DFT results

[optB88-vdW] CFN in Pmmn: calculated band-gap energy = 5.33 eV
[WC] InAl3Sb2As2 in R3m, (0001) in-plane biaxial strain of -0.75%: calculated band-gap energy = 0.00 eV
[HSE06 hybrid DFT] B2 SrS, at 4.5 GPa: calculated band-gap energy = 2.56 eV; vs experiment: SrS (Fm-3m) at ambient pressure: band gap = 4.1 eV (298 K)
[HSEsol] In2Pb3S3Te3 in R3m: calculated band-gap energy = 0.00 eV
[DFT (PBEsol)] Y2Mn3CrSi4 in P-4m2: calculated band-gap energy = 0.00 eV
[HSE06 hybrid DFT] 87R-SiC in R3m, +2.4% biaxial strain in the (11-20) plane, other dimensions held: calculated band-gap energy = 2.69 eV; vs experiment: unstrained SiC (6H, P63mc): band gap = 3.0 eV (300 K, indirect)
[HSE06 hybrid DFT] Mn2CoN in P-6m2: calculated band-gap energy = 0.00 eV
[HSE06 hybrid DFT] Ba2TiRuO6 in P4/mmm: calculated band-gap energy = 0.00 eV
[HSE06+D3(BJ)] O in C2/m, at 6 GPa: calculated band-gap energy = 1.53 eV
[r2SCAN meta-GGA] Ta6PdAu in P4/mmm: calculated band-gap energy = 0.00 eV
[DFT (PBEsol)] Y3ScO6 in R-3, +4.5% uniaxial strain along [0001], other dimensions held: calculated band-gap energy = 4.25 eV
[v2-sregTM] Pb3Si13 in R3m: calculated band-gap energy = 0.00 eV
[evGW0@r2SCAN] Cd3HgTe4 in Fmm2, uniaxially strained by -0.75% along [110]: calculated band-gap energy = 1.08 eV; vs experiment: Cd0.75Hg0.25Te (alloy, F-43m): optical gap = 1.15 eV (film, electrodeposited as x = 0.72, annealed at 300 C with Hg loss, optical absorption)
[HSE06 hybrid DFT] Nb3Ag in P4/nmm: calculated band-gap energy = 0.00 eV; vs experiment: Nb3Ag (phase not stated): band gap = 0 eV (a metal, no gap)
[SOGGA11-X] Tl2SnH5F in I4mm: calculated band-gap energy = 4.16 eV
[HSE06+D3] Zr2SnS6 in P-3m1, (0001) in-plane biaxial strain of -1.2%: calculated band-gap energy = 1.72 eV
[HISS] Au2Bi3 in P6_3/mmc: calculated band-gap energy = 0.00 eV
[HSE06 hybrid DFT] Pd6NiBi in P4/mmm: calculated band-gap energy = 0.00 eV
[DFT (PBEsol)] GeSiO4 in Fdd2: calculated band-gap energy = 4.39 eV
[QSGW] InAlO3 in R3c, -2% biaxial strain in the (10-10) plane: calculated band-gap energy = 5.51 eV
[DFT (PBEsol)] Y2NbVO8 in I-4m2, (110) in-plane biaxial strain of +0.5%: calculated band-gap energy = 3.32 eV
[r2SCAN meta-GGA] LaAg3Sb2 in P-3m1: calculated band-gap energy = 0.15 eV
[HSE06 hybrid DFT] MgTaBi in P4/nmm: calculated band-gap energy = 0.00 eV
[HISS] C22H4F8O2 in P-1, at 4 GPa: calculated band-gap energy = 2.35 eV